Calculated properties

At the r2SCAN+D4 level, Mo2AsPTe2 (P63mc) (no spin) shows an atomic volume of 21.6 A^3/atom.
At the r2SCAN+rVV10 level, CsCl-type TlI (Pm3̄m) shows an electron effective mass m* of 0.35 mₑ.
According to DFT-r2SCAN, LiAsP₂O₇ (P1̄) has a density ρ of 2.73 g/cc, an energy above the convex hull of competing phases of 61 meV per atom and an atomisation energy per atom of 4.91 eV per atom.
According to DFT-r2SCAN, La2NiGeP (P63/mmc) has an atomic volume of 23.9 A^3/atom.
According to r2SCAN, from the Fermi surface, Ir₃Fe (I4/mmm) has an average Drude plasma frequency of 5.37 eV.
At the AMSET (r2SCAN's bands fitted to HSE06's, with spin-orbit coupling) level, sulvanite-type TaCu₃Se₄ (temperature: 300, bands: hse06, carriers: electrons, doping: 19) shows a POP share of the total electron scattering rate at 300 K (pure crystal) of 62 %, an electron POP scattering rate at 300 K (undoped crystal) of 9.7 per ps and a Seebeck coefficient calculated with AMSET at 300 K and an electron concentration of 10¹⁹ cm⁻³ of -464 μV/K.
According to DFT-r2SCAN, NbBiS₂ (P6₃/mmc) has a current spin polarization P (majority minus minority) of 0.0 %.
At the DFT-r2SCAN level, PdMgAs (I4/mmm) shows a formation energy of -0.64 eV per atom.
According to DFT-r2SCAN, In₅Y₃ (Cmcm) has a density ρ of 6.77 g/cc, an energy above the convex hull of competing phases of -28 meV per atom, an atomisation energy per atom of 3.66 eV per atom and a N(E_F) of 0.48 per eV per atom.
At the DFT-r2SCAN level, C14 Mg₂Sr (P6₃/mmc) shows a calculated energy band gap of 0.00 eV.
According to r2SCAN+rVV10, CsI₄ (P2₁/c) has an atomic volume of 45.6 A^3/atom.
According to r2SCAN+rVV10, SrMg5Sb2As2 (P-3m1) has a m_h* along the heaviest direction of 3.56 mₑ, an energy separation to the next band at the valence band maximum of 0.00 eV, a minimum energy separation to the next conduction band for states near the CBM of 0.12 eV, a minimum splitting between the top two valence bands near the VBM of 0.00 eV and a limited DOS effective mass of electrons of 1.59 mₑ.